Simulation summary

Task: estimate the PET-OMAD-S (machine-learned potential) result for ScAg2Al (space group Fm-3m).
Answer: K$_{0}$ 97 GPa

Q: What does PBEsol give for Ba$_{2}$MoWO$_{8}$ (space group No. 82)?
A: The K$_{0}$ is 63 GPa.